## P on Si's site near the interface of SiO2 on Si0.75Ge0.25(001) strained to Si, 1.1 Å into the amorphous SiO2 from interface 1, at a site bonded to 4 O
TASK results
remark: one site in one model; one charge is only metastable; the same calculation in HSE06 missed its lab check
+1/0 CTL relative to the Si0.75Ge0.25 VBM: 1.56 eV
0/-1 CTL relative to the Si0.75Ge0.25 VBM: -0.17 eV

## the reaction Al(CH3)3Cl* + MoCl4* → Al(CH3)2Cl* + Mo(CH3)Cl4* on Mo(111)
RPBE//rev-vdW-DF2 results
remark: this method puts whole depositions too far uphill
ΔEr (each adsorbed species calculated separately): -1.36 eV

## β-Si3N4(0001) with 6.0 NH2 and 6.0 NH per nm², band of the twist of NH2 bonded to Hf and N (mixed with the rock of NH2 bonded to Hf and N; bend of NH bonded to Hf and N; one mode per cell) at the reacting site after the step N-HfCl3* + N2H4 → N-HfCl2(NHNH2)* + HCl (earlier: HfCl4 binds at N-H and loses Cl as HCl), 1.5 nm² cell
PBEsol results
remark: not checked against measurements; the product may have lower forms
IR intensity per cell with the field normal to the surface: 4.0 km/mol

## fluorinated monoclinic ZrO2(-111), with 18.0 F per nm², reaction Zr* + 4 F* + 3 CF3COOH(g) → Zr vacancy + ZrF(CF3COO)3(g) + 3 HF(g) at a top Zr atom (originally bonded to 6 F; already out on the surface, 6.4 Å from its lattice site), in a rebuilt form of the surface, 1.33 nm² cell
rev-vdW-DF2//r2SCAN+rVV10 results
remark: r2SCAN+rVV10 missed its lab check on which materials etch; the surface has many rebuilt forms, and lower ones may exist; the surface is metastable, as it has a lower form
ΔE_rxn per atom removed (overall reaction): 2.76 eV

## hexagonal BN, Si–vacancy defect pair (Si(B)–V(N)), q = +1, S = 1/2, approximately C2 symmetry, experimental lattice
PBEsol on HSE06 geometries results
total boron spin population: 0.63 electrons
total nitrogen spin population: 0.18 electrons
total silicon spin population: 0.19 electrons

## interstitial In near the a-Al2O3/a-InGa3Zn2O8 interface, 5.7 Å into the amorphous InGa3Zn2O8 from interface 2, bonded to 6 O at charge +3, bonded to 1 In + 3 O at charge +1, Fermi level at the VBM of amorphous InGa3Zn2O8, against tetragonal In
HISS results
remark: one site in one model; not converged with the cell's size; a hybrid's energy for a metal is a doubtful reference; not checked against measurements
formation energy of the +3 charge state: -9.79 eV

## Si diffusion along the coherent interface of W(001) with TiN(001), 1:1 supercell match, relative rotation 0°, with the strain (5.9% and 5.9%) applied to TiN
r2SCAN results
remark: this method missed its lab check; an idealized interface
segregation energy referenced to the solute's lowest-energy site in bulk W (negative values favor segregation): -0.25 eV

## gas-phase proton-transfer reaction WCl5 + PH3 → W(PH2)Cl4 + HCl
ωB97M-V//ωB97X-D3(BJ) results
Eckart tunneling correction factor for the highest transition state at 100 °C: 1.4
Eckart tunneling correction factor for the highest transition state at 200 °C: 1.2
Eckart tunneling correction factor for the highest transition state at 300 °C: 1.2
Eckart tunneling correction factor for the highest transition state at 400 °C: 1.1

## NbAl3 (I4/mmm, #139), V_Al–Cl complex, lowest-energy Al site, Cl coordinated by 4 Nb and 8 Al
RPBE on rescaled r2SCAN geometries results
remark: not checked against measurements
binding energy Eb between the vacancy and the Cl interstitial (zero-point vibrations omitted, positive if binding is favourable): 4.03 eV
zero-point-corrected vacancy binding energy E_bind of interstitial Cl (ZPE from r2SCAN, positive when binding is favorable): 4.06 eV

## (101) surface of α-cristobalite SiO2 with 4.9 Q³ silanols/nm², band of the Zr-O stretch of OH bonded to Zr (mixed with the bend of OH bonded to Zr; 2 modes per cell) at the reacting site before the step Zr-O-H* + HfCl4 → Zr-O-HfCl3* + HCl (earlier: ZrCl4 binds at O-H and loses Cl as HCl, then H2O replaces the grafted group's Cl with OH, releasing HCl (three times)), simulation cell of 1.6 nm²
rev-vdW-DF2 results
remark: such values missed their lab check in r2SCAN+rVV10; less sure, as it couples to atoms that were held
intensity-weighted band centre (harmonic): 531 cm^-1

## hydroxylated α-Al2O3 (0001) facet with bridge-bonded OH at a surface concentration of 15.3/nm², Cl atom (in Cl2Sb; bonded to Sb; accepting an H bond from O; one of 2 alike) of the adsorbed product of the step O-H* + SbCl3 → O-SbCl2* + HCl, adsorbed at an areal density of 0.73/nm²
r2SCAN+rVV10 results
remark: the product may have lower forms
Cl–Sb bond length: 2.47 angstrom
r(H···A) as hydrogen-bond acceptor from O–H: 2.29 angstrom
perpendicular height above the outermost heavy atom of the adsorbate-free substrate: 2.7 angstrom

## 3C-SiC, native Si interstitial, 3C polytype, charge +3, spin 1/2, about C3v symmetry, nucleus: C with 4 Si at 1.87 to 1.89 Å, 6.45 Å from the atom with the most spin, mean of 6 alike
r2SCAN on HSE06 geometries results
remark: the cell is far too small for this state
Voronoi spin population of the atom: 0.003 electrons